## Ba in Ag at 500 K
r²SCAN results
intergranular segregation free energy: -1.27 eV
segregation energy at the most favorable site: -1.60 eV
misfit volume ΔV: 26.1 Å^3

## copper containing dissolved lead at 700 kelvin
r²SCAN results
intergranular segregation free energy: -0.864 eV
segregation energy at the most favorable site: -1.33 eV
misfit volume ΔV: 14.3 Å^3

## silver containing dissolved fluorine at 500 kelvin
r²SCAN results
intergranular segregation free energy: -0.729 eV
segregation energy at the most favorable site: -0.945 eV
misfit volume ΔV: -2.34 Å^3

## aluminum containing dissolved barium at 850 kelvin
r²SCAN results
intergranular segregation free energy: -2.18 eV
segregation energy at the most favorable site: -3.55 eV
misfit volume ΔV: 32.8 Å^3

## copper containing dissolved oxygen at 600 kelvin
r²SCAN results
intergranular segregation free energy: -0.838 eV
segregation energy at the most favorable site: -1.21 eV
misfit volume ΔV: 11.5 Å^3

## N in Cu at 500 K
r²SCAN results
intergranular segregation free energy: -0.618 eV
segregation energy at the most favorable site: -0.872 eV
misfit volume ΔV: 9.88 Å^3

## copper containing dissolved yttrium at 550 kelvin
r²SCAN results
intergranular segregation free energy: -1.44 eV
segregation energy at the most favorable site: -1.65 eV
misfit volume ΔV: 16.6 Å^3

## Ti in Cu at 650 K
r²SCAN results
intergranular segregation free energy: -0.418 eV
segregation energy at the most favorable site: -0.527 eV
misfit volume ΔV: 5.16 Å^3